Simulation summary

Y2Au6Cd (I4/mmm) by DFT (r2SCAN) => spin polarization of the current (negative for minority spin) 0.00 %, ħω_p (minimum over directions) 5.03 eV, maximum plasma frequency over all directions 5.32 eV, resistivity–mean free path product 15.6 10⁻¹⁶ Ω m², ρλ along the best axis 15.5 10⁻¹⁶ Ω m², ρλ along the worst axis 16.0 10⁻¹⁶ Ω m²
HfPdAu (I4mm) by DFT (r2SCAN) => spin polarization of the current (negative for minority spin) 0.00 %, ħω_p (minimum over directions) 4.07 eV, maximum plasma frequency over all directions 4.83 eV, resistivity–mean free path product 16.0 10⁻¹⁶ Ω m², ρλ along the best axis 14.9 10⁻¹⁶ Ω m², ρλ along the worst axis 18.8 10⁻¹⁶ Ω m²
Y₂ScCS₂ (P6₃/mmc) by DFT (r2SCAN) => spin polarization of the current (negative for minority spin) -30 %, ħω_p (minimum over directions) 2.12 eV, maximum plasma frequency over all directions 2.53 eV, resistivity–mean free path product 37.7 10⁻¹⁶ Ω m², ρλ along the best axis 32.5 10⁻¹⁶ Ω m², ρλ along the worst axis 55.6 10⁻¹⁶ Ω m²
Sc₂SbTe (R-3m) by DFT (r2SCAN) => spin polarization of the current (negative for minority spin) 0.00 %, ħω_p (minimum over directions) 3.76 eV, maximum plasma frequency over all directions 4.04 eV, resistivity–mean free path product 17.7 10⁻¹⁶ Ω m², ρλ along the best axis 17.1 10⁻¹⁶ Ω m², ρλ along the worst axis 19.0 10⁻¹⁶ Ω m²
LuY₂Au₆ (I4/mmm) by DFT (r2SCAN) => spin polarization of the current (negative for minority spin) 0.00 %, ħω_p (minimum over directions) 4.70 eV, maximum plasma frequency over all directions 4.84 eV, resistivity–mean free path product 16.5 10⁻¹⁶ Ω m², ρλ along the best axis 15.2 10⁻¹⁶ Ω m², ρλ along the worst axis 17.3 10⁻¹⁶ Ω m²
Rh4Si3As (Cmc21) by DFT (r2SCAN) => spin polarization of the current (negative for minority spin) 0.00 %, ħω_p (minimum over directions) 1.61 eV, maximum plasma frequency over all directions 4.90 eV, resistivity–mean free path product 30.2 10⁻¹⁶ Ω m², ρλ along the best axis 13.6 10⁻¹⁶ Ω m², ρλ along the worst axis 84.2 10⁻¹⁶ Ω m²
PbGe2As2 (R-3m) by DFT (r2SCAN) => spin polarization of the current (negative for minority spin) 0.00 %, ħω_p (minimum over directions) 5.07 eV, maximum plasma frequency over all directions 6.38 eV, resistivity–mean free path product 17.2 10⁻¹⁶ Ω m², ρλ along the best axis 14.2 10⁻¹⁶ Ω m², ρλ along the worst axis 19.2 10⁻¹⁶ Ω m²
KAu8Ga14 (P-3m1) by r²SCAN+rVV10 => spin polarization of the current (negative for minority spin) 0.00 %, Fermi velocity (RMS average) 8.12 10⁵ m/s, ħω_p (minimum over directions) 0.80 eV, resistivity–mean free path product 18.0 10⁻¹⁶ Ω m², ρλ along the best axis 12.1 10⁻¹⁶ Ω m², ρλ along the worst axis 479.1 10⁻¹⁶ Ω m²
LuHf₃C₄ (Cmmm) by DFT (r2SCAN) => spin polarization of the current (negative for minority spin) 0.00 %, ħω_p (minimum over directions) 5.12 eV, maximum plasma frequency over all directions 5.25 eV, resistivity–mean free path product 13.2 10⁻¹⁶ Ω m², ρλ along the best axis 13.2 10⁻¹⁶ Ω m², ρλ along the worst axis 13.3 10⁻¹⁶ Ω m²
MgZnIn2 (P4/mmm) by r²SCAN+rVV10 => spin polarization of the current (negative for minority spin) 0.00 %, Fermi velocity (RMS average) 15.56 10⁵ m/s, ħω_p (minimum over directions) 9.57 eV, resistivity–mean free path product 7.8 10⁻¹⁶ Ω m², ρλ along the best axis 7.5 10⁻¹⁶ Ω m², ρλ along the worst axis 8.5 10⁻¹⁶ Ω m²
Ti₅In₃ (P6₃/mcm) by DFT (r2SCAN) => spin polarization of the current (negative for minority spin) -7 %, ħω_p (minimum over directions) 0.81 eV, maximum plasma frequency over all directions 1.71 eV, resistivity–mean free path product 56.9 10⁻¹⁶ Ω m², ρλ along the best axis 29.1 10⁻¹⁶ Ω m², ρλ along the worst axis 108.8 10⁻¹⁶ Ω m²
InTiS2 (P63/mmc) by DFT (r2SCAN) => spin polarization of the current (negative for minority spin) 0.00 %, ħω_p (minimum over directions) 1.78 eV, maximum plasma frequency over all directions 4.83 eV, resistivity–mean free path product 15.4 10⁻¹⁶ Ω m², ρλ along the best axis 11.1 10⁻¹⁶ Ω m², ρλ along the worst axis 67.9 10⁻¹⁶ Ω m²
Sb₂Te₂I (I4/mmm) by DFT (r2SCAN) => spin polarization of the current (negative for minority spin) 0.00 %, ħω_p (minimum over directions) 0.81 eV, maximum plasma frequency over all directions 6.81 eV, resistivity–mean free path product 20.3 10⁻¹⁶ Ω m², ρλ along the best axis 13.7 10⁻¹⁶ Ω m², ρλ along the worst axis 448.5 10⁻¹⁶ Ω m²
HfTa4AlGe2 (I4/mcm) by DFT (r2SCAN) => spin polarization of the current (negative for minority spin) 0.00 %, ħω_p (minimum over directions) 2.79 eV, maximum plasma frequency over all directions 3.03 eV, resistivity–mean free path product 22.1 10⁻¹⁶ Ω m², ρλ along the best axis 20.6 10⁻¹⁶ Ω m², ρλ along the worst axis 25.9 10⁻¹⁶ Ω m²
Au4Cd3Zn (Pmma) by DFT (r2SCAN) => spin polarization of the current (negative for minority spin) 0.00 %, ħω_p (minimum over directions) 7.36 eV, maximum plasma frequency over all directions 8.47 eV, resistivity–mean free path product 10.6 10⁻¹⁶ Ω m², ρλ along the best axis 9.6 10⁻¹⁶ Ω m², ρλ along the worst axis 12.3 10⁻¹⁶ Ω m²
CuTe₃ (Im-3m) by r²SCAN+rVV10 => spin polarization of the current (negative for minority spin) 0.00 %, Fermi velocity (RMS average) 8.87 10⁵ m/s, ħω_p (minimum over directions) 6.81 eV, resistivity–mean free path product 11.5 10⁻¹⁶ Ω m², ρλ along the best axis 11.5 10⁻¹⁶ Ω m², ρλ along the worst axis 11.5 10⁻¹⁶ Ω m²
Pa₃Tc₂RhSn₃ (C2/m) by DFT (r2SCAN) => spin polarization of the current (negative for minority spin) 0.00 %, ħω_p (minimum over directions) 1.72 eV, maximum plasma frequency over all directions 2.07 eV, resistivity–mean free path product 28.8 10⁻¹⁶ Ω m², ρλ along the best axis 24.1 10⁻¹⁶ Ω m², ρλ along the worst axis 32.3 10⁻¹⁶ Ω m²
ZrTa₂S₆ (C2/m) by r²SCAN+rVV10 => spin polarization of the current (negative for minority spin) 0.00 %, Fermi velocity (RMS average) 4.79 10⁵ m/s, ħω_p (minimum over directions) 1.22 eV, resistivity–mean free path product 18.4 10⁻¹⁶ Ω m², ρλ along the best axis 11.3 10⁻¹⁶ Ω m², ρλ along the worst axis 143.1 10⁻¹⁶ Ω m²
Ag₃Au₂In (R32) by DFT (r2SCAN) => spin polarization of the current (negative for minority spin) 0.00 %, ħω_p (minimum over directions) 7.41 eV, maximum plasma frequency over all directions 7.77 eV, resistivity–mean free path product 10.7 10⁻¹⁶ Ω m², ρλ along the best axis 10.6 10⁻¹⁶ Ω m², ρλ along the worst axis 10.9 10⁻¹⁶ Ω m²
CuZnSi (P6₃/mmc) by DFT (r2SCAN) => spin polarization of the current (negative for minority spin) 0.00 %, ħω_p (minimum over directions) 7.77 eV, maximum plasma frequency over all directions 10.34 eV, resistivity–mean free path product 7.8 10⁻¹⁶ Ω m², ρλ along the best axis 5.8 10⁻¹⁶ Ω m², ρλ along the worst axis 9.5 10⁻¹⁶ Ω m²
AgGa3 (Pm-3m) by DFT (r2SCAN) => spin polarization of the current (negative for minority spin) 0.00 %, ħω_p (minimum over directions) 10.49 eV, maximum plasma frequency over all directions 10.49 eV, resistivity–mean free path product 6.5 10⁻¹⁶ Ω m², ρλ along the best axis 6.5 10⁻¹⁶ Ω m², ρλ along the worst axis 6.5 10⁻¹⁶ Ω m²
Ho₂AgIn₃ (P3m1) by DFT (r2SCAN) => spin polarization of the current (negative for minority spin) 0.00 %, ħω_p (minimum over directions) 1.60 eV, maximum plasma frequency over all directions 2.67 eV, resistivity–mean free path product 50.4 10⁻¹⁶ Ω m², ρλ along the best axis 40.4 10⁻¹⁶ Ω m², ρλ along the worst axis 99.4 10⁻¹⁶ Ω m²
SnF₃ (R-3c) by r²SCAN+rVV10 => spin polarization of the current (negative for minority spin) 0.00 %, Fermi velocity (RMS average) 7.35 10⁵ m/s, ħω_p (minimum over directions) 3.51 eV, resistivity–mean free path product 30.4 10⁻¹⁶ Ω m², ρλ along the best axis 30.0 10⁻¹⁶ Ω m², ρλ along the worst axis 30.6 10⁻¹⁶ Ω m²
CrRu (Pmma) by DFT (r2SCAN) => spin polarization of the current (negative for minority spin) 0.00 %, ħω_p (minimum over directions) 3.49 eV, maximum plasma frequency over all directions 4.50 eV, resistivity–mean free path product 9.7 10⁻¹⁶ Ω m², ρλ along the best axis 8.0 10⁻¹⁶ Ω m², ρλ along the worst axis 12.1 10⁻¹⁶ Ω m²